DFT results

According to HSE06, Fe7InCN (P42/mmc) has a largest spin moment on one atom of 3.169 μB. At the LDA level, Cr5Ir (P4/mmm) (at 8 GPa) (remark: doubtful) shows a largest spin moment on one atom of 0.000 μB. According to mBEEF, C8H24N6NiO4 (No. 2) has a largest spin moment on one atom of 1.572 μB. At the r²SCAN level, Ni2CoAgIn2 (Amm2) (on the lattice of Ni2AuAgIn2) shows a largest spin moment on one atom of 2.224 μB. According to DD-RSH-CAM, BiCrCl6 (C2) has a largest spin moment on one atom of 3.036 μB. At the r²SCAN level, FeBi2F8 (No. 12) (+1% biaxial strain in the (001) plane) shows a largest spin moment on one atom of 3.536 μB, an energy relative to the unstrained cell of 0.957 meV/atom and a mean in-plane stress, positive in tension of 1.073 GPa. At the HSE06 level, MgFeSn2O6 (No. 146) shows a largest spin moment on one atom of 3.729 μB. According to optB88-vdW, Ag3MnF7 (No. 8) has a largest spin moment on one atom of 2.665 μB. At the HSE06 level, V3CoGaTe8 (No. 160) (remark: doubtful: the cell's symmetry or starting geometry may have kept it from a lower structure) shows a largest spin moment on one atom of 1.950 μB. At the PBE+U level, Cs2KNi2F7 (No. 139) shows a largest spin moment on one atom of 1.830 μB. At the HSE06 level, PbMn2Cl6 (No. 162) (+2% uniaxial strain along [0001], other dimensions held) shows a largest spin moment on one atom of 4.560 μB. At the PBEsol level, Pr2PdZnO6 (No. 148) shows a largest spin moment on one atom of 1.754 μB. According to HSE06, Cu2CrSiSe4 (No. 121) has a largest spin moment on one atom of 3.705 μB. According to r²SCAN, MnAg3Se4 (No. 121) (spins alternating (110) planes) has a largest spin moment on one atom of 2.866 μB. According to r²SCAN, Cs2Rh2NiS4 (No. 69) has a largest spin moment on one atom of 0.707 μB. At the rev-vdW-DF2 level, RbCuInF6 (P312) shows a largest spin moment on one atom of 0.741 μB.